Simulation summary

bis(N,N'-diisopropylacetamidinato)manganese adsorbed on α-cristobalite SiO2(101) with 4.9 single silanols per nm², coverage 0.61 per nm², intact by r2SCAN+rVV10 (remark: this method missed its lab check; at best metastable, as a reacted form is lower in r2SCAN+rVV10) => adsorption energy (negative if bound) -1.18 eV